According to DFT-r2SCAN, the B1 HfC (100) surface has a surface energy σ of 1.87 J m⁻². In the lab, HfC (phase not stated) shows a mean surface energy of 1.825 J/m² (1773 K, multiphase equilibrium).